Simulation summary

transition-state theory on HSE06-D3(BJ)//r²SCAN+rVV10 with a CCSD(T) cluster correction run on Si(111):H (1 H per top Si), etch step (*Si)SiCl3 + H2O(g) → *SiH + SiCl3(OH)(g) (H2O breaking the last Si-Si back bond), 1.15 nm² cell (remark: r2SCAN+rVV10 missed its lab check on barriers) finished: log₁₀ of the barrier-crossing rate (s⁻¹ per free site) from the gas phase at 25 °C and 1 Torr = -28.6, log₁₀ of the barrier-crossing rate (s⁻¹ per free site) from the gas phase at 250 °C and 1 Torr = -15.3, log₁₀ of the barrier-crossing rate (s⁻¹ per free site) from the gas phase at 600 °C and 1 Torr = -8.1, log base 10 of the per-second reaction rate constant of the adsorbed species at 25 °C = -22.5